Pd2Si (palladium silicide) [P-62m, no. 189], one B atom captured by the Si monovacancy, lowest-energy Si site, B coordinated to 9 Pd | r²SCAN (remark: not checked against measurements; includes the vacancy's move to another kind of site) | binding energy of interstitial B to the vacancy (positive if they attract, without zero-point energy) 1.54 eV | binding energy of interstitial B to the vacancy (positive if they attract, with zero-point energy) 1.57 eV